crystal & symmetry & system & functional & remark & result \\
\hline
paraelectric lithium tantalate & - & - & DFT-PBEsol & doubtful & mean electron effective mass 0.62 electron masses \\
CuAuAgIn & P4/mmm & 1 + 1 superlattice & DFT-PBE & - & calculated band gap 0.00 eV \\
In6As4SbP & P3m1 & 1 + 1 superlattice & DFT-PBEsol & - & volume 28.8 Å³ per atom \\
TaSSe & - & two-dimensional crystal, two layers, turned 180°, Se over S & rev-vdW-DF2 & - & density of states within about 0.2 eV of the Fermi level 0.802 states/eV per atom; binding energy of the two layers 0.284 J/m² \\